r²SCAN predicts that a Zn atom (bonded to 4 O; 3.69 Å from the defect) at an O vacancy (charge 0; the missing O was bonded to 3 In and 1 Zn; nearest metals In at 1.8 Å, Zn at 1.8 Å, In at 2.2 Å, In at 2.9 Å and Zn at 3.7 Å) in amorphous In-Ga-Zn oxide (In:Ga:Zn = 1:1:2) (remark: not checked against measurements; a learned potential made the glass; with the core hole its sign may differ) has an initial-state Zn 1s binding-energy shift (relative to its element's mean in the defect-free film) of 0.80 eV and an initial-state Zn 1s binding-energy shift (relative to the same atom without the defect) of 0.01 eV.
r²SCAN predicts that a Zn atom (neighbours O at 1.98, 1.99, 2.16, 2.22 and 2.34 Å; nearest metal Ga at 3.22 Å; 2.44 Å from the defect) at interstitial H (charge +1; as a hydroxyl; nearest metals Ga at 2.4 Å, Ga at 2.4 Å, Zn at 2.4 Å, Ga at 2.7 Å and Zn at 2.9 Å) in amorphous In-Ga-Zn-O (In:Ga:Zn = 1:2:1) (remark: not checked against measurements; a learned potential made the glass; without the cell's charged background, about 0.2 eV higher per unit of positive charge; with the core hole its sign may differ) has an initial-state Zn 1s binding-energy shift (relative to its element's mean in the defect-free film) of 0.29 eV and an initial-state Zn 1s binding-energy shift (relative to the same atom without the defect) of 0.42 eV.
r²SCAN predicts that a Zn atom (bonded to 3 O; 2.33 Å from the defect) at interstitial H (charge -1; as a hydroxyl; nearest metals Zn at 2.3 Å, Zn at 2.6 Å, In at 2.9 Å, In at 3.0 Å and In at 3.3 Å) in amorphous InGaZnO₄ with a low mass density of 5.24 g cm⁻³ (remark: not checked against measurements; a learned potential made the glass; metals trap two of the electrons, and in HSE06 such forms are almost never as stable as charge +1; without the cell's charged background, about 0.2 eV higher per unit of positive charge; with the core hole its sign may differ) has an initial-state Zn 1s binding-energy shift (relative to its element's mean in the defect-free film) of 0.78 eV and an initial-state Zn 1s binding-energy shift (relative to the same atom without the defect) of -0.03 eV.
r²SCAN gives a Zn atom (neighbours O at 1.89, 1.93 and 1.99 Å; H at 1.66 Å; nearest metal Zn at 2.95 Å; 1.66 Å from the defect) at interstitial H (charge -1; as H on metal; nearest metals Zn at 1.7 Å, In at 1.9 Å, Zn at 2.5 Å, Zn at 3.2 Å and In at 3.3 Å) in amorphous indium-zinc oxide (1:1 In:Zn) (remark: not checked against measurements; a learned potential made the glass; usually not the lowest form at this charge; without the cell's charged background, about 0.2 eV higher per unit of positive charge; with the core hole its sign may differ) an initial-state Zn 1s binding-energy shift (relative to its element's mean in the defect-free film) of 0.14 eV and an initial-state Zn 1s binding-energy shift (relative to the same atom without the defect) of 0.53 eV.
r²SCAN gives a Zn atom (bonded to 4 O; 3.73 Å from the defect) at an O vacancy holding one H (charge +1; as H on metal; the missing O was bonded to 4 Zn; nearest metals Zn at 1.7 Å, Zn at 2.1 Å, Zn at 2.8 Å, Zn at 3.2 Å and Zn at 3.6 Å) in amorphous Ga-Zn oxide (Ga:Zn = 1:5) (remark: not checked against measurements; a learned potential made the glass; includes a lasting rearrangement of the glass; without the cell's charged background, about 0.2 eV higher per unit of positive charge; with the core hole its sign may differ) an initial-state Zn 1s binding-energy shift (relative to its element's mean in the defect-free film) of -0.26 eV and an initial-state Zn 1s binding-energy shift (relative to the same atom without the defect) of -0.28 eV.
r²SCAN gives a Zn atom (bonded to 4 O; 3.58 Å from the defect) at interstitial H (charge +1; as a hydroxyl; nearest metals In at 2.4 Å, In at 2.6 Å, In at 2.8 Å, In at 2.9 Å and In at 3.4 Å) in amorphous In-Ga-Zn-O (In:Ga:Zn = 3:1:2) (remark: not checked against measurements; a learned potential made the glass; without the cell's charged background, about 0.2 eV higher per unit of positive charge; with the core hole its sign may differ) an initial-state Zn 1s binding-energy shift (relative to its element's mean in the defect-free film) of 0.61 eV and an initial-state Zn 1s binding-energy shift (relative to the same atom without the defect) of -0.06 eV.
r²SCAN gives a Zn atom (bonded to 4 O; 2.92 Å from the defect) at an O vacancy (charge +2; the missing O was bonded to 1 Ga and 2 Zn; nearest metals Ga at 2.3 Å, Zn at 2.9 Å, Ga at 2.9 Å, Zn at 2.9 Å and Ga at 3.3 Å) in amorphous Ga-Zn oxide (Ga:Zn = 5:1) (remark: not checked against measurements; a learned potential made the glass; without the cell's charged background, about 0.2 eV higher per unit of positive charge; with the core hole its sign may differ) an initial-state Zn 1s binding-energy shift (relative to its element's mean in the defect-free film) of 0.47 eV and an initial-state Zn 1s binding-energy shift (relative to the same atom without the defect) of 0.38 eV.
r²SCAN predicts that a Zn atom (bonded to 6 O; 3.32 Å from the defect) at interstitial H (charge -1; as H on metal; nearest metals Zn at 1.6 Å, Ga at 2.6 Å, Ga at 2.7 Å, Ga at 3.1 Å and Ga at 3.1 Å) in amorphous In-Ga-Zn oxide (In:Ga:Zn = 2:3:1) (remark: not checked against measurements; a learned potential made the glass; usually not the lowest form at this charge; without the cell's charged background, about 0.2 eV higher per unit of positive charge; with the core hole its sign may differ) has an initial-state Zn 1s binding-energy shift (relative to its element's mean in the defect-free film) of -0.89 eV and an initial-state Zn 1s binding-energy shift (relative to the same atom without the defect) of -0.02 eV.
r²SCAN predicts that a Zn atom (bonded to 4 O; to 6 O without the defect; 2.44 Å from the defect) at interstitial H (charge +1; as a hydroxyl; nearest metals Zn at 2.4 Å, Zn at 2.4 Å, In at 2.7 Å, In at 2.8 Å and In at 2.8 Å) in amorphous In-Ga-Zn oxide (In:Ga:Zn = 2:1:3) (remark: not checked against measurements; a learned potential made the glass; without the cell's charged background, about 0.2 eV higher per unit of positive charge; with the core hole its sign may differ) has an initial-state Zn 1s binding-energy shift (relative to its element's mean in the defect-free film) of -0.30 eV and an initial-state Zn 1s binding-energy shift (relative to the same atom without the defect) of 0.18 eV.
r²SCAN predicts that a Zn atom (neighbours O at 1.93, 1.97 and 1.99 Å; H at 1.60 Å; nearest metal In at 2.82 Å; 1.6 Å from the defect) at interstitial H (charge -1; as H on metal; nearest metals Zn at 1.6 Å, In at 2.0 Å, Zn at 2.3 Å, Zn at 2.8 Å and In at 3.3 Å) in amorphous In-Zn oxide (In:Zn = 1:2) (remark: not checked against measurements; a learned potential made the glass; usually not the lowest form at this charge; without the cell's charged background, about 0.2 eV higher per unit of positive charge; with the core hole its sign may differ) has an initial-state Zn 1s binding-energy shift (relative to its element's mean in the defect-free film) of 0.42 eV and an initial-state Zn 1s binding-energy shift (relative to the same atom without the defect) of 0.15 eV.
r²SCAN gives a Zn atom (bonded to 4 O; 3.05 Å from the defect) at an O vacancy holding one H (charge +1; as H on metal; the missing O was bonded to 1 In and 2 Zn; nearest metals Zn at 1.8 Å, In at 2.0 Å, Zn at 3.0 Å, Zn at 3.1 Å and Ga at 3.1 Å) in amorphous In-Ga-Zn oxide (In:Ga:Zn = 1:1:4) (remark: not checked against measurements; a learned potential made the glass; without the cell's charged background, about 0.2 eV higher per unit of positive charge; with the core hole its sign may differ) an initial-state Zn 1s binding-energy shift (relative to its element's mean in the defect-free film) of 0.16 eV and an initial-state Zn 1s binding-energy shift (relative to the same atom without the defect) of 0.31 eV.
r²SCAN gives a Zn atom (bonded to 5 O; to 4 O without the defect; 3.61 Å from the defect) at an O vacancy (charge +2; the missing O was bonded to 1 In and 3 Zn; nearest metals Zn at 2.0 Å, Zn at 2.3 Å, In at 2.6 Å, Zn at 2.7 Å and Zn at 3.3 Å) in amorphous indium-zinc oxide (1:3 In:Zn) (remark: not checked against measurements; a learned potential made the glass; without the cell's charged background, about 0.2 eV higher per unit of positive charge; with the core hole its sign may differ) an initial-state Zn 1s binding-energy shift (relative to its element's mean in the defect-free film) of -0.21 eV and an initial-state Zn 1s binding-energy shift (relative to the same atom without the defect) of -0.07 eV.
r²SCAN gives a Zn atom (bonded to 4 O; 3.48 Å from the defect) (the higher in shift of 2 such) at an O vacancy (charge 0; the missing O was bonded to 3 Ga; nearest metals Ga at 1.4 Å, Ga at 1.7 Å, Ga at 1.9 Å, Zn at 3.5 Å and Zn at 3.5 Å) in amorphous In-Ga-Zn-O (In:Ga:Zn = 1:3:2) (remark: not checked against measurements; a learned potential made the glass; with the core hole its sign may differ) an initial-state Zn 1s binding-energy shift (relative to its element's mean in the defect-free film) of -0.18 eV and an initial-state Zn 1s binding-energy shift (relative to the same atom without the defect) of -0.23 eV.
r²SCAN gives a Zn atom (bonded to 4 O; to 5 O without the defect; 3.54 Å from the defect) at an O vacancy holding one H (charge -1; as H on metal; the missing O was bonded to 2 In, 1 Ga and 1 Zn; nearest metals Zn at 1.9 Å, In at 2.0 Å, In at 2.5 Å, Ga at 2.6 Å and Zn at 3.2 Å) in amorphous In-Ga-Zn-O (In:Ga:Zn = 2:1:2) (remark: not checked against measurements; a learned potential made the glass; metals trap two of the electrons, and in HSE06 such forms are almost never as stable as charge +1; without the cell's charged background, about 0.2 eV higher per unit of positive charge; with the core hole its sign may differ) an initial-state Zn 1s binding-energy shift (relative to its element's mean in the defect-free film) of 0.07 eV and an initial-state Zn 1s binding-energy shift (relative to the same atom without the defect) of 0.18 eV.
r²SCAN gives a Zn atom (bonded to 4 O; to 5 O without the defect; 3.77 Å from the defect) at an O vacancy (charge 0; the missing O was bonded to 1 In, 1 Ga and 1 Zn; nearest metals Zn at 1.5 Å, Ga at 1.7 Å, In at 2.7 Å, Zn at 3.2 Å and Zn at 3.4 Å) in amorphous In-Ga-Zn oxide (In:Ga:Zn = 5:1:6) (remark: not checked against measurements; a learned potential made the glass; it may ionize in a larger cell; with the core hole its sign may differ) an initial-state Zn 1s binding-energy shift (relative to its element's mean in the defect-free film) of 0.07 eV and an initial-state Zn 1s binding-energy shift (relative to the same atom without the defect) of 0.12 eV.
r²SCAN predicts that a Zn atom (bonded to 4 O; 3.42 Å from the defect) at interstitial H (charge -1; as a hydroxyl; nearest metals In at 2.4 Å, In at 2.5 Å, Ga at 2.9 Å, Ga at 2.9 Å and In at 3.1 Å) in amorphous In-Ga-Zn-O (In:Ga:Zn = 4:2:3) (remark: not checked against measurements; a learned potential made the glass; it may ionize in a larger cell; metals trap two of the electrons, and in HSE06 such forms are almost never as stable as charge +1; includes a lasting rearrangement of the glass; without the cell's charged background, about 0.2 eV higher per unit of positive charge; with the core hole its sign may differ) has an initial-state Zn 1s binding-energy shift (relative to its element's mean in the defect-free film) of 0.34 eV and an initial-state Zn 1s binding-energy shift (relative to the same atom without the defect) of 0.15 eV.
r²SCAN predicts that a Zn atom (bonded to 5 O; 3.15 Å from the defect) at an O vacancy (charge +2; the missing O was bonded to 3 In and 1 Zn; nearest metals In at 2.1 Å, In at 2.4 Å, Zn at 2.5 Å, In at 2.8 Å and Zn at 3.1 Å) in amorphous In-Ga-Zn-O (In:Ga:Zn = 2:1:1) (remark: not checked against measurements; a learned potential made the glass; includes a lasting rearrangement of the glass; without the cell's charged background, about 0.2 eV higher per unit of positive charge; with the core hole its sign may differ) has an initial-state Zn 1s binding-energy shift (relative to its element's mean in the defect-free film) of -0.03 eV and an initial-state Zn 1s binding-energy shift (relative to the same atom without the defect) of -0.05 eV.
r²SCAN gives a Zn atom (bonded to 5 O; 3.19 Å from the defect) at interstitial H (charge -1; as H on metal; nearest metals Ga at 1.6 Å, Zn at 1.9 Å, Ga at 2.5 Å, Zn at 3.2 Å and Zn at 3.5 Å) in amorphous In-Ga-Zn-O (In:Ga:Zn = 1:3:6) (remark: not checked against measurements; a learned potential made the glass; usually not the lowest form at this charge; without the cell's charged background, about 0.2 eV higher per unit of positive charge; with the core hole its sign may differ) an initial-state Zn 1s binding-energy shift (relative to its element's mean in the defect-free film) of 0.06 eV and an initial-state Zn 1s binding-energy shift (relative to the same atom without the defect) of -0.04 eV.
r²SCAN gives a Zn atom (bonded to 5 O; to 4 O without the defect; 2.52 Å from the defect) at interstitial H (charge +1; as a hydroxyl; nearest metals Ga at 2.4 Å, Zn at 2.5 Å, Zn at 2.5 Å, Zn at 2.6 Å and Zn at 2.8 Å) in amorphous gallium-zinc oxide (1:2 Ga:Zn) (remark: not checked against measurements; a learned potential made the glass; includes a lasting rearrangement of the glass; without the cell's charged background, about 0.2 eV higher per unit of positive charge; with the core hole its sign may differ) an initial-state Zn 1s binding-energy shift (relative to its element's mean in the defect-free film) of 0.16 eV and an initial-state Zn 1s binding-energy shift (relative to the same atom without the defect) of 0.19 eV.